Simulation summary

* AgAlLaY (F-43m, #216): r²SCAN formation enthalpy -0.3 eV atom⁻¹
* FeIr5Ti4 (P4/mmm, #123): r²SCAN formation enthalpy -0.8 eV atom⁻¹